Simulation summary

Compound  Symmetry  System  Functional  Result
C₁₂H₁₂Br₄CuN₂  P1̄  at p = 8 GPa  rVV10  density of states within about 0.4 eV of the Fermi level 0.075 states/eV per atom
Cu2CrSe4  Aem2  -  DFT (LDA)  density of states within about 0.4 eV of the Fermi level 0.593 states/eV per atom; spin polarisation near the Fermi level 23.94 %; largest spin moment on one atom 1.274 μB